Calculated properties

Sc4Ir2PdZn [R-3m], neutral Pd-on-Zn antisite, 32-atom cell, from the pure elements by r2SCAN meta-GGA (remark: doubtful) => formation energy E_f -1.0 eV
orthorhombic Zn2CdTe3 [#36], neutral Zn monovacancy, vs. pure elements, 36 atoms/cell by DFT (PBEsol) => formation energy E_f 2.2 eV
hexagonal Ta4Co3 [#191], neutral B at an interstitial site, 28-atom supercell, Co-rich conditions by OFR2 (remark: doubtful: it includes the strain energy of another functional's geometry) => formation energy E_f 0.2 eV
BaBiSe3 [P-1], neutral Se-on-Bi antisite, 30-atom cell, from the pure elements by HSE06 hybrid DFT (remark: doubtful: it includes the strain energy of another functional's geometry) => formation energy E_f 2.1 eV